crystal, symmetry, system, method, result
GeBi2Te4, #166, +1.5% axial strain in the [1-100] direction, rVV10, "energy relative to the unstrained cell 1.181 meV/atom; uniaxial stress, positive in tension 0.753 GPa"
A15 V3Ge, #223, -0.5% axial strain in the [001] direction, PET-OMAD-S (machine-learned potential), "energy relative to the unstrained cell 0.200 meV/atom; uniaxial stress, positive in tension -1.030 GPa"
In2Ga2As3Sb, #156, -1.6% axial strain in the [1-100] direction, r2SCAN+D3(BJ)+SOC, "energy relative to the unstrained cell 1.758 meV/atom; uniaxial stress, positive in tension -1.318 GPa"
TiAs2S6, #146, (0001) plane strained biaxially by +1.5%, r2SCAN+D3(BJ), "energy relative to the unstrained cell 2.793 meV/atom; mean in-plane stress, positive in tension 1.236 GPa"